HSE run on BeAs₂ in C2/c, monoclinic finished: theoretical Eg^dir = 1.078 eV, mh* (harmonic average over directions) = 0.216 m₀
B3LYP run on SrAg₂GeS₂Se₂ in P1, triclinic, (010) biaxial strain, ε = -3% finished: theoretical Eg^dir = 1.587 eV
GGA-PBEsol run on wollastonite-type CaGeO₃, (001) biaxial strain, ε = +1.6% finished: theoretical Eg^dir = 3.538 eV
HISS+SOC run on Ge₂H₂Cl₄ in P2₁/c, monoclinic, cell parameters taken from Si₂H₂Cl₄ finished: theoretical Eg^dir = 6.040 eV
RS-DDH run on TlInF₆ in R3̄, rhombohedral, cell parameters taken from TlGaF₆ finished: theoretical Eg^dir = 6.525 eV
HSE run on BeNa2GeO4 in I-4 finished: theoretical Eg^dir = 5.834 eV, mh* (harmonic average over directions) = 1.925 m₀
HSE06+D3 run on ZnAl2Se4 in R-3m, +3% biaxial strain in the (0001) plane, other dimensions held finished: theoretical Eg^dir = 1.932 eV, mh* (harmonic average over directions) = 0.739 m₀, elastic strain energy = 16.52 meV atom⁻¹, half-trace of the in-plane stress tensor (compression negative) = 3.599 GPa [observed: unstrained ZnAl2Se4 (I-4): band gap 3.5 eV (single crystal, 298 K)]
GGA-PBEsol run on Pb4Cd2Se3Te3 in Cm, at 4.5 GPa (remark: doubtful: the gap is so narrow that the bands may be crossed or inverted) finished: theoretical Eg^dir = 0.597 eV